Simulation summary

* aqueous cleavage of the Si-C bond of Si(OH)3-CH2Cl (a cluster model of a low-k film, as made or after a plasma) by HF2⁻, extra explicit waters: 3, etchant: 1 M, mechanism: associative: DLPNO-CCSD(T)/CBS//B3LYP-D4 plus ωB97M-V/SMD solvation (remark: this method missed its lab check; the change with temperature is unreliable) log10 of the Eyring rate constant per bond (s⁻¹) at 80 °C and 1 M etchant -8.0
* H2SO4 attack on an In(OH)2(H2O)-AsH2 cluster representing InAs with In–As bond rupture in aqueous medium, 3 more waters included explicitly, 1 mol dm⁻³ etchant with its components already associated, metal first takes up the new ligand: r2SCAN-D4/SMD//B3LYP-D4 (remark: this method missed its lab check; the change with temperature is unreliable; the metal has fewer neighbors than in many solids, so may react far more easily than its film; the metal may hold too few waters; ωB97M-V's barriers on metals are below measured ones) log10(k_Eyring/s⁻¹) per bond at 80 °C with 1 mol/L pre-associated etchant -0.2, log10(k_Eyring/s⁻¹) per bond at 160 °C with 1 mol/L pre-associated etchant 2.5